Simulation summary

single N2 molecule in an interstitial position in amorphous 1:5 In-Ga oxide, at a site beside a void where it rests at charge 0 as an N2 molecule, with N bonded to no metal, and N bonded to no metal, Fermi level at the conduction band minimum, against N2 gas by HISS (remark: a learned potential made the glass; not checked against measurements; without dispersion; one site in one model) => formation energy in charge state 0 0.73 eV
MoSi2 thermal ALD with alternating MoF5 and SiH3CH3 pulses, MoF5 first, on Si-terminated tetragonal MoSi2(112), doses: 10 Pa for 2 s then 100 Pa for 10 s, with 5 s purges by a mean-field microkinetic model on rev-vdW-DF2 (worse than guessing on published processes) (remark: this model missed its lab check; growth from the precursor alone may be false; saturation is unsure, as dense layers rebuild the surface; by-products leave only because the model's crowding weakens their binding; unlimited, CVD-like growth from an endless supply of gas, with solid C favoured) => net Mo deposition per ALD cycle at 400 °C 4.8 atoms/nm², net Si deposition per ALD cycle at 400 °C 9.6 atoms/nm²
pristine Ru(0001) slab, band of the torsion of CH3 bonded to Ru and Si (2 modes per cell) at the reacting site before the step Cl* + SiMe3* → SiMe3Cl (earlier: SiMe3Cl dissociates at its bond to Cl), 1.0 nm² cell by DFT-PBEsol (remark: not checked against measurements) => infrared intensity per cell for polarization perpendicular to the surface 4.3 km/mol
zinc-blende AlAs in F-43m, cubic, N dopant on an As site, neutral, 1e20 defects/cm³ by PBEsol (partly with r2SCAN force constants) + T-matrix and Boltzmann transport (remark: the same calculation in r2SCAN missed its lab check) => phonon thermal conductivity at 300 K with the defect's mass mismatch but unchanged force constants 47.5 W m⁻¹ K⁻¹, lattice thermal conductivity κL at 300 K including only the force-constant perturbation of the defect 45.3 W m⁻¹ K⁻¹
m-HfO2, C at an interstitial site, charge -1, spin 1/2, about C1 symmetry, nucleus: O with 4 Hf at 2.12 to 2.32 Å, 2.64 Å from the atom with the most spin by r2SCAN on HSE06 geometries (remark: this charge is never the stable one; in a test radical the isotropic part was over 25% off the all-electron value) => isotropic hyperfine parameter a for ¹⁷O -6.09 MHz, axial component of the ¹⁷O hyperfine tensor, (A∥ − A_iso)/2 -2.88 MHz
amorphous InGaZnO4, O atom (bonded to 3 In and 1 Zn; 3.34 Å from the defect) at an O vacancy (charge 0; the missing O was bonded to 1 In, 1 Ga and 1 Zn; nearest metals Ga at 1.7 Å, Zn at 1.8 Å, In at 2.4 Å, Zn at 3.2 Å and In at 3.4 Å) by HSE06 on r2SCAN geometries (remark: such values missed their lab check; a learned potential made the glass) => NQCC C_Q for ¹⁷O 4.98 MHz
pristine molybdenum (110) substrate, C atom (bonded to 3 H and C; one of 2 alike) of intact adsorbed tricarbonyl(2,3-dimethylbutadiene)ruthenium, coverage 0.89 per nm² by r2SCAN ΔSCF on r2SCAN+rVV10 geometries (remark: not checked against measurements; at best metastable, as a reacted form is lower; a charge-transfer final state, so the main line may lie higher) => core-level C 1s binding-energy shift (relative to C bonded to 3 H and C in gaseous Ru(dmbd)(CO)3, after adding the adsorbate-free surface's work function) -1.21 eV, final-state (screening) part of the C 1s shift (relative to C bonded to 3 H and C in gaseous Ru(dmbd)(CO)3, after adding the adsorbate-free surface's work function) -1.50 eV
polar orthorhombic (Pca21) Hf0.25Zr0.75O2 with Ce on 3.12% of the cation sites, stress-free, one quasi-random Zr24Hf7CeO64 cell, single domain, axis 1 the long one and 3 along the polarization as counted from fluorite by DFT-HSE06 (remark: not checked against measurements) => piezoelectric modulus e33 -1.43 C/m², piezoelectric modulus e31 -1.97 C/m², piezoelectric modulus e32 -1.72 C/m², piezoelectric modulus e15 -0.31 C/m², piezoelectric modulus e24 0.62 C/m²